Computed values

When the (100) PdRhSrP2 surface in #119 (d_slab = 6.2 Å) is calculated with r²SCAN+rVV10, the density of states within about 0.2 eV of the Fermi level is 0.497 states/eV per atom.